{"formula": "C at the Σ3 (110) twist grain boundary in bcc W", "case": "interstitial, 1.17 solute atoms per nm²", "xc": "r2SCAN + Landauer transport", "remark": "this method missed its lab check on pure metals' clean boundaries; the functionals differ widely on the added resistance; may not be converged", "Δγ_GB (specific resistance change from the clean GB) [fΩ m²]": -0.15, "area-specific resistance [fΩ m²]": 1.36, "1 − T̄ (T̄ = mean electron transmission probability) [%]": 52.2, "Landauer conductance per unit area [×10¹⁵ S/m²]": 0.3837}
{"formula": "beta-gallium oxide", "sg": "C2/m", "case": "pair made of an aluminum-for-gallium substitution and an oxygen vacancy, on the O site with 3 Ga neighbours at a mean 1.91 Å and the Ga site with 6 O neighbours at a mean 2.00 Å, net spin 1 μB at charge +1 and 0 μB at charge 0, in a metastable form at charge 0", "xc": "HSE06", "remark": "one charge is never the lowest (negative U); the pair isn't bound at some charges; the host also self-traps holes; such barriers missed their lab check, and real ones can be far lower", "classical hole trapping barrier from configuration-coordinate potential energy curves, defect charge 0 before capture [eV]": 0.22, "ΔE_b for h⁺ capture (Marcus), initial charge state 0 [eV]": 0.26}
{"formula": "Mo(110), with half a layer of O in threefold hollows (2×1)", "case": "one impact of a neutral 35 eV Ar atom, incident along the normal, aimed at a point 0.1 Å from the highest Mo atom, on a line that passes 1.77 Å from O 1.1 Å above the top and 1.78 Å from O 1.1 Å above the top, slab at 0 K", "xc": "r2SCAN+rVV10 on r2SCAN geometries", "remark": "not checked against measurements; one trajectory, not a mean", "E(relaxed slab) + E(departed species at rest) − E(initial slab) − E(free projectile) [eV]": 0.43}
{"formula": "F-terminated m-HfO₂(1̄11) (18.3 F nm⁻²)", "case": "C atom (bonded to N and 3 C; one of 2 alike) of intact adsorbed SiH2(NHtBu)2, coverage 0.76 per nm²", "xc": "r2SCAN on r2SCAN+rVV10 geometries", "remark": "the surface is metastable, as it has a lower form; a bond of the surface opens", "ground-state Bader charge of C [e]": 0.42, "QTAIM charge of C in the presence of the core hole, including the hole's charge [e]": -0.69, "adsorbate Bader electron gain in the core-hole state (overstates charge transfer)": 0.08, "range of initial-state C 1s core-level shifts among like atoms (max − min) [eV]": 0.12}
{"formula": "OH-terminated a-InGaZnO₄, reconstructed, then dosed with HCl at 5.2 nm⁻²", "case": "recoil ejection of ZnCl from the surface, kick along the outward normal to the group ZnCl as a whole, which has 1 Zn-O and 2 Zn-Cl bonds to the surface and whose Zn lies 1.47 Å below the highest atom, 1.16 nm² cell at 0 K, one trajectory after a recoil of 4.243 eV, the departing fragment being the kicked atoms with any ligands that hung on them, less any that have broken away", "xc": "r2SCAN molecular dynamics", "remark": "a learned potential made the glass", "F_max, restoring force on the departing fragment [eV/Å]": 2.41, "vertical rise of the escaping fragment at the force maximum [angstrom]": 0.93}
{"formula": "vitreous SrTiO₃", "case": "reaction Sr-O + HF → Sr-F + H-O of one molecule with one Sr-O bond, lowest found in a search over such bonds", "xc": "rev-vdW-DF2 on r2SCAN+rVV10 geometries", "remark": "the same calculation in r2SCAN+rVV10 missed its lab check on reaction energies; a learned potential made the glass; the search is unsure in glasses with a metal; the attacked bond doesn't fully break", "overall reaction energy from the free gas molecule and guest-free glass to the product (negative if downhill) [eV]": -1.89}
{"formula": "niobium", "sg": "Im3̄m", "case": "interstitial O paired with Ta substituting for Nb, 108-site supercell", "xc": "r2SCAN", "remark": "not checked against measurements; only an order of magnitude, with no vibrational entropy", "log10 of the equilibrium association constant K = [XY]/([X][Y]) in dilute solution at 100 °C (pair and free-solute concentrations per host atom)": 1.3, "log10 of the equilibrium association constant K = [XY]/([X][Y]) in dilute solution at 400 °C (pair and free-solute concentrations per host atom)": 1.1}
{"formula": "titanium", "sg": "P6₃/mmc", "case": "alternating A- and B-type close-packed steps on the (0001) surface, unreconstructed, one layer high", "xc": "r2SCAN+rVV10 on rescaled PBEsol geometries", "remark": "not checked against measurements; run without spin, though a magnetic state lies lower; fitted to a few narrow terraces", "A in the step energy per length β(w) = β_0 + A/w² (w = terrace width) [meV Å]": 412}
{"formula": "Si on Ga's site with added H near the interface of Al2O3 on Al0.25Ga0.75N(0001)", "case": "3.4 Å into the Al0.25Ga0.75N from interface 1, the Ga face, (0001), of Al0.25Ga0.75N against Al2O3", "xc": "r2SCAN", "remark": "one site in one model; not checked against measurements", "ΔE_b (positive if bound) with respect to H_i 5.0 Å deep in the Al₀.₂₅Ga₀.₇₅N, E_F = E_CBM(Al₀.₂₅Ga₀.₇₅N) [eV]": 0.49}
{"formula": "amorphous ternary oxide containing indium and zinc in a mole ratio of 1 to 5", "case": "H atom (of a hydroxyl; nearest O at 0.994 and 1.62 Å; its O has Zn at 1.92 Å (which has 4 O), Zn at 1.93 Å (3 O)) at interstitial H (charge -1; as a hydroxyl; nearest metals Zn at 2.5 Å, Zn at 2.5 Å, Zn at 2.5 Å, Zn at 2.6 Å and Zn at 3.1 Å)", "xc": "LAK on r2SCAN geometries", "remark": "such values missed their lab check, which had only other elements; a learned potential made the glass; it may ionize in a larger cell; metals trap two of the electrons, and in HSE06 such forms are almost never as stable as charge +1", "quadrupolar coupling C_Q(²H) [MHz]": 0.200, "asymmetry parameter of the nuclear quadrupole interaction": 0.10}
{"formula": "amorphous phase of In-Ga-Zn-O with 3:1:1 cation stoichiometry", "case": "O atom (bonded to 3 In and 1 Zn; 2.74 Å from the defect) at an O vacancy (charge 0; the missing O was bonded to 2 In, 1 Ga and 1 Zn; nearest metals Ga at 1.4 Å, In at 2.0 Å, In at 2.2 Å, Zn at 2.6 Å and Ga at 3.2 Å)", "xc": "LAK on r2SCAN geometries", "remark": "such values missed their lab check; a learned potential made the glass; it may ionize in a larger cell", "NQCC C_Q for ¹⁷O [MHz]": 2.83}
{"formula": "lanthanum- and scandium-doped Pca2_1 ZrO₂ with the two dopants on 3.12% and 3.12% of the cation sites respectively and 1.56% of the O sites vacant for charge compensation", "case": "stress-free, one quasi-random Zr30LaScO63 cell", "xc": "LDA", "tr(ε^S)/3 (static, relative)": 25.1, "static dielectric constant for E ∥ a (long axis), clamped cell": 21.7, "ε_22^S (static)": 26.3, "static k value along the polar c axis at fixed strain": 27.4}
{"formula": "4H-silicon carbide", "case": "pair made of a sulfur-for-carbon substitution and a silicon vacancy, in its lowest form at each charge", "xc": "DD-r2SCAN", "remark": "the spin is unsure; its two charges lie on unlike sites or axes; not checked against measurements", "acceptor ionization energy (0/-) [eV]": 2.02, "pressure coefficient of ε(0/-1) − E_V [meV/GPa]": 2, "rate of change with pressure of E_C − E_T for the (0/-1) level [meV/GPa]": 1}
{"formula": "amorphous In-Ga-Zn oxide (In:Ga:Zn = 2:1:2)", "case": "In atom (bonded to 6 O; 3.72 Å from the defect) at interstitial H (charge -1; as a hydroxyl; nearest metals In at 2.7 Å, Zn at 2.7 Å, Zn at 2.7 Å, Ga at 2.9 Å and Zn at 3.0 Å)", "xc": "r2SCAN", "remark": "not checked against measurements; a learned potential made the glass; metals trap two of the electrons, and in HSE06 such forms are almost never as stable as charge +1; includes a lasting rearrangement of the glass; without the cell's charged background, about 0.2 eV higher per unit of positive charge; with the core hole its sign may differ", "initial-state In 1s binding energy relative to the average for indium in the defect-free film [eV]": -0.11, "In 1s BE shift (initial state only, same atom, defective minus pristine) [eV]": -0.17}
{"formula": "dissociation step *Al(C₂H₅)₃ → *Al(C₂H₅)₂ + *C₂H₅ on the (110) facet of CoAl terminated by both Al and Co", "xc": "RPBE//rev-vdW-DF2", "remark": "no saddle, as the path falls straight to the products", "energy of the highest point on the proposed path relative to the adsorbed reactant [eV]": 0.28, "E_max of the proposed path vs. gas-phase reactant [eV]": 0.03}
{"formula": "zinc-blende GaP", "sg": "F-43m", "case": "vacancy of P next to interstitial H, charge +2, atom: P with 4 Ga at 2.30 to 2.41 Å, 3.9 Å from the defect", "xc": "r2SCAN", "ground-state Bader charge of P [e]": -0.78, "Bader charge difference Δq of P (defective minus pristine crystal) [e]": 0.02}
{"formula": "Cl-terminated Ge(001)-(2×1)", "case": "reaction SiH2(g) + Cl* → SiH2Cl* (insertion in a surface bond) at a surface Sn atom next to Ge, 2.56 nm² cell", "xc": "r2SCAN+rVV10", "remark": "a structure isn't fully relaxed", "ZPE correction to the apparent activation barrier, measured from the separated reactants [eV]": 0.16, "ZPE correction to the adsorption energy of the unreacted adsorbed state [eV]": 0.17, "ΔZPE of reaction (separated reactants → product) [eV]": 0.18}
{"formula": "zirconium ad-atom on a single freestanding sheet of 2H-phase MoTe₂", "xc": "HSE06", "remark": "the same atoms are lower as another defect; such sites, shapes and spins missed their lab check", "Δz of Zr above the outermost atomic plane (q = -1) [angstrom]": 1.74, "Bader charge of the Zr atom in charge state -1 [e]": 0.92}
{"formula": "rock-salt magnesium oxide", "case": "manganese-for-magnesium substitution, net spin 3 μB at charge +2 and 4 μB at charge +1", "xc": "r2SCAN", "remark": "such values missed their lab check", "relaxation energy in charge state +2, from the equilibrium geometry of charge state +1 [eV]": 1.40, "S (q = +2, from the q = +1 geometry)": 20, "ħΩ (charge +2, +2/+1 configuration coordinate) [meV]": 63, "relaxation energy in charge state +1, from the equilibrium geometry of charge state +2 [eV]": 1.57, "S (q = +1, from the q = +2 geometry)": 23, "ħΩ (charge +1, +2/+1 configuration coordinate) [meV]": 62}
{"formula": "bare Ru(0001)", "case": "N atom (in C2H6N; bonded to 2 C, and to 2 Ru of the surface) of the adsorbed product of the step Ta(NMe2)5 → Ta(NMe2)4* + NMe2*, coverage 0.99 per nm²", "xc": "r2SCAN ΔSCF on r2SCAN+rVV10 geometries", "remark": "not checked against measurements; the product may have lower forms", "core-level N 1s binding-energy shift (relative to N bonded to 2 C and Ta in gaseous Ta(NMe2)5, a mean over 5 such atoms, after adding the adsorbate-free surface's work function) [eV]": 0.75, "initial-state part of the N 1s shift (relative to N bonded to 2 C and Ta in gaseous Ta(NMe2)5, a mean over 5 such atoms, after adding the adsorbate-free surface's work function) [eV]": 3.12, "final-state (screening) part of the N 1s shift (relative to N bonded to 2 C and Ta in gaseous Ta(NMe2)5, a mean over 5 such atoms, after adding the adsorbate-free surface's work function) [eV]": -2.37}
{"formula": "ordered In₀.₂₅Al₀.₇₅P", "sg": "P4̄3m", "case": "rhenium-for-indium substitution, an ordered alloy, with the pure elements as reservoirs", "xc": "r2SCAN with HSE06 band edges", "remark": "not checked against measurements", "formation energy (E_F = E_g/2) [eV]": 2.69, "stable charge state q at midgap E_F [e]": 0.00}
{"formula": "SiO2 on the polar faces of GaN", "case": "O vacancy with added F (charge 0; spin moment 1 μB; 1.0 Å into the amorphous SiO2 from the interface at the Ga face (0001) of GaN; nearest its centre are F at 0.0 Å, Si at 1.7 Å and Ga at 2.1 Å) in a stack", "xc": "PBEsol on HSE06 geometries", "remark": "atoms' shifts narrowly missed their lab check; one small model of the interface", "defect-induced initial-state N 1s core-level shift for one atom 3.0 Å from the defect center [eV]": 0.06, "defect-induced initial-state O 1s core-level shift for one atom 3.2 Å from the defect center [eV]": 0.06, "defect-induced initial-state Ga 2p core-level shift for one atom 3.3 Å from the defect center [eV]": 0.01, "defect-induced initial-state Si 2p core-level shift for one atom 3.5 Å from the defect center [eV]": 0.11, "defect-induced initial-state Ga 2p core-level shift for one atom 3.5 Å from the defect center [eV]": 0.23, "defect-induced initial-state N 1s core-level shift for one atom 3.5 Å from the defect center [eV]": 0.09}
{"formula": "gaseous NbO(OH)3", "case": "name: trihydroxooxoniobium", "xc": "binary-encounter-Bethe (BEB) theory on G0W0 levels//ωB97X-D3(BJ)", "remark": "not checked against measurements", "peak electron-impact TICS [Å²]": 12.1, "electron ionization (EI) cross-section peak energy [eV]": 92}
{"formula": "gas-phase oxidative addition Rh(acac)(cod) + CH4 → RhH(acac)(CH3)(cod)", "case": "acac: acetylacetonate, cod: 1,5-cyclooctadiene", "xc": "PBE0-D3(BJ)//ωB97X-D3(BJ)", "remark": "the same calculation in ωB97M-V missed its lab check on activation energies", "ΔH‡(298 K) relative to separated reactants on the singlet surface [kJ/mol]": 155.4}